DFT-r2SCAN run on ordered Ba₃Sr₀.₂₅Ca₀.₇₅Ru₂O₉ in P3̄m1, trigonal finished: atomic volume = 14.9 A^3/atom
r²SCAN+rVV10 run on TaWSe4 in Pm finished: mean Bader basin volume V_Bader of Ta = 13.4 Å3, mean Bader basin volume V_Bader of W = 14.9 Å3, mean Bader basin volume V_Bader of Se = 24.9 Å3
DFT-r2SCAN run on Y₃CuAu₂Cd₂In in Amm2, orthorhombic finished: E_form = -0.68 eV per atom
DFT-r2SCAN run on Mg₅ZnGa in P4/mmm, tetragonal finished: imaginary dielectric function ε2 (interband only) at 3 eV = 7.1, imaginary dielectric function ε2 (interband only) at 5 eV = 1.2